DFT results

crystal & symmetry & system & theory & result \\
\hline
InAl4P3As2 & R3m & - & PET-OMat-S (machine-learned potential) & volume 23.0 Å³ per atom \\
FeB-type TiSi & Pnma & (001) surface, 5.0 Å film & DFT-PBE & mean nearest-neighbour (NN) spacing 2.472 angstrom; film thickness t from the outermost nuclear positions 4.347 angstrom; shortest interatomic distance 2.385 angstrom \\